Computed values

| Compound | Symmetry | System | Method | Remark | Result |
|---|---|---|---|---|---|
| amorphous In-Zn-O with In:Zn = 1:5 | - | In atom (bonded to 5 O; 3.81 Å from the defect) at an O vacancy holding two H (charge 0; as two H on metals; the missing O was bonded to 3 In; nearest metals In at 2.0 Å, In at 2.3 Å, In at 2.8 Å, Zn at 3.5 Å and Zn at 3.6 Å) | LAK on r2SCAN geometries | such values missed their lab check, which had only other elements; a learned potential made the glass | quadrupole coupling C_Q of ¹¹⁵In -119 MHz |
| HCOO adsorbed on Ir(111) precovered with 1.9 (MeCp) per nm² | - | 1.61 nm² cell | r2SCAN+rVV10//rev-vdW-DF2 | the same calculation in rev-vdW-DF2 missed its lab check on clean surfaces; the clean surface's cell may differ in width | change in adsorption energy from the clean surface (positive if weaker) 0.05 eV |
| gaseous Sn(NHMe)(NEtMe) | - | name: (ethylmethylamido)(methylamido)tin | binary-encounter-Bethe (BEB) theory on Hartree-Fock orbitals with an ωB97M-V threshold | not checked against measurements | total electron-impact ionization cross section at 50 eV 19.8 Å²; total electron-impact ionization cross section at 70 eV 20.6 Å²; total electron-impact ionization cross section at 100 eV 19.8 Å²; total electron-impact ionization cross section at 200 eV 15.4 Å²; total electron-impact ionization cross section at 500 eV 8.87 Å²; total electron-impact ionization cross section at 1000 eV 5.34 Å² |
| model native oxide of Mo: a-MoO₃, 4.1 OH nm⁻² | - | HfCl4 adsorbed on a full inhibitor layer of (dimethylamino)trimethylsilane (bound by SiMe3(NMe2) + H* → SiC3H9* + C2H7N; 2.7 per nm²), in-plane cell area 1.46 nm² | r2SCAN+rVV10 | one patch of a glass that a learned potential made | shortest distance from the molecule's Hf to the surface's O 2.11 Å; height of the precursor's Hf above the undisturbed layer's top heavy atom 0.3 Å; net Bader charge of the adsorbed molecule -0.07 e |
| gas-phase reaction TiMe → Ti + Me | - | - | a collision-limit estimate on r2SCAN-D4//PBE0-D3(BJ) | not checked against measurements; a ground state's spin is unsure | log10 of an upper bound on the high-pressure rate constant in s⁻¹ (200 °C) -13.2; log10 of an upper bound on the high-pressure rate constant in s⁻¹ (300 °C) -8.2; log10 of an upper bound on the high-pressure rate constant in s⁻¹ (400 °C) -4.6 |
| AsGa | - | arsenic–gallium divacancy (Vac_As–Vac_Ga), charge +1, spin 1/2, about Cs symmetry, nucleus: As with 4 Ga at 2.45 to 2.47 Å, 4.08 Å from the atom with the most spin, mean of 2 alike | HSE06 hybrid DFT | sensitive to the k-mesh; the isotropic part lacks core polarization; in a test radical the isotropic part was over 25% off the all-electron value | principal ⁷⁵As hyperfine value (smallest in size) -3.61 MHz; principal ⁷⁵As hyperfine value (middle in size) -4.60 MHz; principal ⁷⁵As hyperfine value (largest in size) 52.3 MHz |
| HfO₄Zr | Pc, No. 7 | germanium replacing hafnium (Ge_Hf), polar orthorhombic phase, Hf and Zr in alternate (001) planes, charge +1, spin 1/2, about C1 symmetry, nucleus: Hf with 7 O at 2.09 to 2.25 Å, 3.7 Å from the atom with the most spin | r2SCAN on HSE06 geometries | the isotropic part lacks core polarization | isotropic ¹⁷⁷Hf hyperfine coupling a -9.72 MHz; axial ¹⁷⁷Hf hyperfine coupling b (A∥ = a + 2b) 0.16 MHz |
| the aqueous cleavage of the Si-O bond of Si(OH)3-OH by HF2⁻ with NH4⁺ | - | 3 further explicit waters, etchant at 1 mol/L, its parts already together, associative path | PBE0-D3(BJ)/SMD//B3LYP-D4 | this method missed its lab check | Gibbs energy of the reactant complex relative to the separated reactants (25 °C) 6.9 kJ/mol; Gibbs energy of the first transition state relative to the separated reactants (Si-F forms and H transfer, 25 °C) 46.8 kJ/mol; Gibbs energy of the first intermediate relative to the separated reactants (adduct, 25 °C) 35.3 kJ/mol; Gibbs energy of the second intermediate relative to the separated reactants (adduct, 25 °C) 28.3 kJ/mol; Gibbs energy of the third transition state relative to the separated reactants (Si-O breaks, 25 °C) 34.3 kJ/mol; Gibbs energy of the product complex relative to the separated reactants (25 °C) -5.3 kJ/mol |
| a free-standing (010) film of 6 cation layers cut from polar orthorhombic (Pca21) ZrO2 | - | polar axis c, with 2 HF taken up on each face per 27 Å² cell | r2SCAN+rVV10 | not checked against measurements | polar displacement in the film's middle as a share of the bulk's (along the bulk's direction) 73 %; polar displacement of the cations relative to the anions in the film's middle (in-plane magnitude) 0.211 Å; polar displacement of the cations relative to the anions in the film's middle (out-of-plane magnitude) 0.001 Å |
| the gas-phase dissociative electron attachment e⁻ + HfMe3 → HfMe2⁻ + CH3 | - | - | B2GP-PLYP-D3(BJ)//ωB97X-D3(BJ) | not checked against measurements | thermochemical threshold energy at 0 K 2.70 eV |
| wurtzite AlN with Be on 8.33% of the cation sites and Ge on 8.33% of the cation sites | - | stress-free, one quasi-random Al40Be4Ge4N48 cell, single domain | HSE06 hybrid DFT | not checked against measurements | piezoelectric constant e33 1.42 C/m²; piezoelectric constant e31 -0.55 C/m²; piezoelectric constant e15 -0.27 C/m²; piezoelectric constant e31,f of a clamped film -0.95 C/m² |
| N_O in amorphous In-Ga-Zn-O (In:Ga:Zn = 2:2:1) | - | defect charge 0, one N–Zn bond (1.97 Å) and two N–In bonds (2.19, 2.19 Å) | r2SCAN meta-GGA | a learned potential made the glass | Bader charge of that N -1.15 e |
| Nb_Ni in NiSi₂(111) (Si-terminated, site depth 3.8 Å) | - | - | r2SCAN+rVV10 on rescaled rev-vdW-DF2 geometries | the same calculation in rev-vdW-DF2 missed its lab check on pure metals; a whole plane shifted sideways, so it may depend on the slab's size | substitution energy (Nb taken from solid Nb, Ni returned to ferromagnetic solid Ni) 2.94 eV |
| beta-Ga₂O₃ | C2/m, No. 12 | native gallium interstitial (Gaᵢ), charge +2, spin 1/2, about Cs symmetry, nucleus: Ga with 4 O at 1.82 to 2.13 Å and 1 Ga at 2.49 Å, part of the defect and with the most spin | DD-PBE0 on HSE06 geometries | this charge is never the stable one | quadrupole coupling eQVzz/h of ⁶⁹Ga -17.7 MHz; net spin on the atom (in its Voronoi cell) 0.290 electrons |
| bare Ru(0001) | - | trichloro(cyclopentadienyl)hafnium adsorbed on a full inhibitor layer of aniline (bound by aniline → C6H6N* + ½ H2; 1.9 per nm²), 1.57 nm² cell | transition-state theory on r2SCAN+rVV10 | not checked against measurements; with estimated vibrations | Arrhenius activation energy of molecular desorption (250 °C) 2.52 eV; log10 of the prefactor of molecular desorption in s⁻¹ (250 °C) 19.1; log10 of the rate constant of molecular desorption in s⁻¹ (150 °C) -10.9; log10 of the rate constant of molecular desorption in s⁻¹ (250 °C) -5.2; log10 of the rate constant of molecular desorption in s⁻¹ (350 °C) -1.3 |
| Si(100)-(2×1) slab with one OH at the same end of every dimer in a row and one H at the opposite end | - | C atom (in C12H33HfN4; bonded to 3 H and N; one of 4 alike) of reacted Hf(NEtMe)4 (turned into C12H33HfN4 (with H from the slab, on O)), at a coverage of 0.42/nm² | r2SCAN ΔSCF on r2SCAN+rVV10 geometries | its lab check passed, but had no case like this; other products may be lower | core-level C 1s binding energy (from the vacuum level of the adsorbate-free surface, calibrated to one measured line) 289.47 eV |
| polar o-Hf₀.₅Zr₀.₅O₂ with 6.25% of the cations replaced by Si | - | (111) growth plane, -1% biaxial strain, disorder represented by a single quasi-random Hf₁₅Zr₁₅Si₂O₆₄ supercell | r2SCAN+rVV10 | not checked against measurements | lattice constant a 5.280 Å; lattice constant b 4.990 Å; lattice constant c 5.019 Å |
| Ga dangling bond (two As and one O neighbours) near the interface of Al₂O₃ on Ga-terminated GaAs(001) | - | 0.5 Å into the GaAs from interface 2, the lower cation-terminated (001) face of GaAs against Al2O3, total charge 0, reaction: Ga-H → bare Ga + H on a nearby anion | HISS + transition-state theory with a kT/h prefactor | one path at one site in one model; not checked against measurements | log10 of the zero-point-corrected forward rate per second (at 125 °C) -6.9; log10 of the zero-point-corrected forward rate per second (at 400 °C) 1.4 |
| amorphous multicomponent oxide with In, Ga and Zn cations in a mole ratio of 3:1:2 | - | O atom (bonded to 2 In, 1 Ga and 1 Zn; 3.03 Å from the defect) at an O vacancy holding two H (charge +2; as one H on metal and a hydroxyl; the missing O was bonded to 1 In, 1 Ga and 2 Zn; nearest metals Zn at 1.7 Å, Ga at 2.0 Å, Zn at 2.1 Å, In at 3.0 Å and Ga at 3.4 Å) | LAK on r2SCAN geometries | such values missed their lab check; a learned potential made the glass; includes a lasting rearrangement of the glass | quadrupole coupling C_Q of ¹⁷O 3.52 MHz |
| reaction Co(acac)2(g) + H2(g) → Co(s) + 2 CH3CCH(g) + C2H4(g) + 2 CO(g) + 2 H2O(g) | - | acac: acetylacetonate | optB88-vdW//rev-vdW-DF2 | this method missed its lab check, putting depositions too far uphill | electronic reaction energy 6.16 eV; reaction free energy with each gas at 1 bar (200 °C) 1.78 eV; reaction free energy with each gas at 1 bar (300 °C) 0.93 eV; reaction free energy with each gas at 1 bar (400 °C) 0.09 eV |
| ZnEt2 adsorbed on amorphous Al2O3 with 7.2 F per nm² | - | molecular adsorption, coverage 0.45 nm⁻² | r2SCAN+rVV10 | one small patch, and a learned potential made the glass; the surface is metastable, as it has a lower form; at best metastable, as a reacted form is lower in r2SCAN+rVV10; a bond of the surface opens | shortest bond from adsorbate C to surface Al 2.11 Å; largest change in Zn-C bond length on adsorption 0.184 Å |
| bare α-quartz SiO2(0001), closed by siloxane bridges | - | surface Si atom (bonded to 4 O; 0.6 Å below the surface's top heavy atom; one of 14 alike) | r2SCAN ΔSCF on r2SCAN+rVV10 geometries | its lab check passed, but had no case like this | core-level Si 2p3/2 binding energy (from the vacuum level, calibrated to one measured line) 108.89 eV; core-level Si 2p3/2 binding-energy shift (relative to the substrate's own line) -0.09 eV; initial-state part of the Si 2p3/2 shift (relative to the substrate's own line) -0.24 eV; final-state (screening) part of the Si 2p3/2 shift (relative to the substrate's own line) 0.15 eV |
| bixbyite In2O3 | Ia-3 | S on O's site, net spin 0 μB at charge +4 and 1 μB at charge +3, in a metastable form at charge +4 | DD-r2SCAN | the same atoms are lower as another defect; one charge is never the lowest (negative U) | mass-weighted displacement ΔQ between the charge states (+4/+3) 7.59 amu^½ Å; largest displacement of an atom between the charge states (+4/+3) 0.86 Å |
| appearance of F⁺ from gaseous CHFClI under electron impact (co-products: CHClI + 2 e⁻) | - | - | r2SCAN-D4//ωB97X-D3(BJ) | - | thermochemical threshold energy at 0 K 21.93 eV |
| Si–O bond cleavage by aqueous OH⁻ at SiF₂-O in the SiF₂O(SiH₂O)₂ ring (a cluster model of strained SiO₂) | - | 3 additional explicit water molecules, 1 M etchant, associative mechanism | ωB97M-V/SMD//B3LYP-D4 | this method missed its lab check | Gibbs energy barrier at 25 °C (largest rise from the reactants or any minimum reached first) 37.3 kJ/mol; log10 of the Eyring rate per bond in s⁻¹ (25 °C, 1 mol/L of etchant) 6.3 |
| aqueous conversion of [HfF3(OH)(H2O)2] (octahedral, singlet) to [HfF3(OH)(H2O)4] (dodecahedral, singlet) | - | balanced with H2O(l) | ωB97M-V/SMD//B3LYP-D4 with no outer waters | not checked against measurements | standard Gibbs energy change at 25 °C 34.1 kJ/mol |
| polar o-Hf₀.₅Zr₀.₅O₂ with 25% of the cations replaced by Ti | - | fully relaxed, single Hf₁₂Zr₁₂Ti₈O₆₄ SQS | r2SCAN+rVV10 | not checked against measurements | lattice constant a 5.222 Å; lattice constant b 4.955 Å; lattice constant c 5.003 Å |
| SiHMe3 adsorbed on chlorinated monoclinic HfO2(-111), with 2.3 terminal Cl and 6.9 bridging Cl per nm² | - | coverage 0.76 per nm², intact | r2SCAN+rVV10 | - | net Bader charge on the adsorbate 0.02 e; vacuum level shift on adsorption -0.25 eV |
| dissociation of adsorbed SiH₃N(CH₃)₂ into adsorbed N(CH₃)₂ and SiH₃ on the Si-terminated TaSi₂(101̄2) surface | - | - | r2SCAN+rVV10//rev-vdW-DF2 | not checked against measurements | reaction energy (each species adsorbed separately) -0.28 eV |
| bare Ru(0001) versus amorphous HfO2 with 6.7 OH per nm² | - | initial uptake of HfCl4 after the inhibitor benzaldehyde (100 Pa; a layer with a one-molecule gap in each cell wherever it stays), precursor at 10 Pa | transition-state theory on rev-vdW-DF2//r2SCAN+rVV10 (no better than guessing on published processes) | this method missed its lab check on sticking probabilities; first steps on ideal surfaces, not a film's selectivity; one patch of a glass that a learned potential made; this approach missed its lab check on selectivity; uptake on HfO2 may be too high; uptake on Ru(0001) may be too high | log10 of the uptake rate on Ru(0001) over that on HfO2 (150 °C) -0.4 |
| the gas-phase oxidative addition Rh(MeCp) + H2O → RhH(MeCp)(OH) | - | - | transition-state theory with Eckart tunneling on CCSD(T)//ωB97X-D3(BJ) | the same calculation in ωB97M-V missed its lab check on rates; needs a change of spin, so may be far slower; may be far slower at low pressure; its basis overbinds saddles with such heavy atoms, so the barrier is probably too low | log10 of the rate constant in cm³ molecule⁻¹ s⁻¹ (100 °C, singlet path, high-pressure limit) -14.2; log10 of the rate constant in cm³ molecule⁻¹ s⁻¹ (200 °C, singlet path, high-pressure limit) -14.1; log10 of the rate constant in cm³ molecule⁻¹ s⁻¹ (300 °C, singlet path, high-pressure limit) -14.0; log10 of the rate constant in cm³ molecule⁻¹ s⁻¹ (400 °C, singlet path, high-pressure limit) -13.9 |
| the reaction SiClF* → SiCl* + F* on Si-terminated IrSi(011) (axes b < a < c) | - | - | RPBE//rev-vdW-DF2 | - | activation barrier from the adsorbed reactant 0.40 eV |